{"compound": "the reaction CH3C(CH)CHC(C)CH2* → CH3C(C)CHC(C)CH2* + H* on Ru(10-15)", "method": "RPBE//rev-vdW-DF2", "forward barrier E_a,fwd, referenced to the adsorbed reactant [eV]": 0.65}